Crystal; Space group; System; Theory; Remark; Result
lanthanum iridium silver antimonide (La2Ir3AgSb4); P-4m2; -; PBEsol; -; density of states within about 0.4 eV of the Fermi level 0.478 states/eV per atom
bismuth rhodium bromide (BiRhBr6); C2; -; rVV10; -; volume 31.3 Å³ per atom
BiIr2SbSe2; P2_1; -; HSE06; -; "mean distance from Bi to its 4 nearest neighbours 2.678 Å; mean distance from Sb to its 4 nearest neighbours 2.618 Å"
Al6As5Sb; R3; P substituting for Sb, 1 in 4; HSE06; -; "calculated widest gap near the Fermi level 2.203 eV; calculated gap between filled and empty levels 2.203 eV"
Mg2WRh3 intermetallic; P4/mmm; W_Mg (q = 0) defect, 24-atom cell, from the pure elements; r2SCAN; -; formation energy 0.47 eV
Cu4Zn4Al intermetallic; I4/mmm; (100) slab, 7.8 Å film; LDA; doubtful; density of states within about 0.2 eV of the Fermi level 0.431 states/eV per atom
MgCd6ZnSe8; I-4m2; neutral Cd vacancy, 32-atom cell; LDA; doubtful; "net spin moment of the cell 0.282 μB; largest spin moment on one atom 0.039 μB"
KMnF2Cl2; C2/m; neutral F vacancy, 24-atom cell; r²SCAN+rVV10; not the ground state; "net spin moment of the cell 17 μB; largest spin moment on one atom 4.107 μB"